- Al1 Cu1 S1 Se1 (I2₁2₁2₁, #24), ε_biax = +1% in the (010) plane: r2SCAN average volume per atom 20 Å3/atom
- Ba3 Fe2 Ru1 Se9 (P-3m1, #164): r2SCAN (remark: doubtful: it includes the strain energy of another functional's geometry) enthalpy of formation -0.9 eV/atom
- Ni3AuIn2 (P6/mmm): PET-OMat-S (machine-learned potential) (remark: without LO-TO splitting) highest Γ-point phonon frequency 230 cm⁻¹
- ordered SnS₁.₅Se₀.₅ (Fmm2, #42), 12 GPa: HSE06+D3(BJ) density of states within about 0.2 eV of the Fermi energy 0.319 states/eV per atom
- Cl1 I1 P1 Sb1 Sr4 (P-1, #2), P2/m configuration: SevenNet-l3i5+D3(BJ) (machine-learned potential) average volume per atom 34 Å3/atom
- Ag1 Au2 Cu2 Ni3 (R3m, #160): EV93 density of states within about 0.2 eV of the Fermi energy 0.822 states/eV per atom
- Ge1 Hf3 Si2 Ti3 (P-62m, #189): r2SCAN density of states within about 0.2 eV of the Fermi energy 0.493 states/eV per atom, shear modulus (VRH average) 94.77 GPa, Young's modulus (Voigt–Reuss–Hill average) 234.6 GPa, elastic stiffness constant C11 279.7 GPa, elastic stiffness constant C12 77.63 GPa, elastic stiffness constant C13 107.0 GPa
- Br2 H1 K1 (R-3m, #166): r2SCAN enthalpy of formation -1.2 eV/atom